Calculated properties

GeNbSi5Ta2 (C2)
functional: PET-OMat-S (machine-learned potential)
remark: without LO-TO splitting
ω_max(Γ): 390 cm^-1

Se6Sn2Zr (R-3)
functional: DFT (LDA)
remark: doubtful: it includes the strain energy of another functional's geometry
formation enthalpy: -0.58 eV atom⁻¹

Cl5Fr2MoO (I4mm)
functional: PBEsol+U
magnetic moment: 0.11 μB/atom

FeSi-type GeRu
functional: HISS
softest optical mode frequency at q = 0 (negative if unstable): 139.3 cm^-1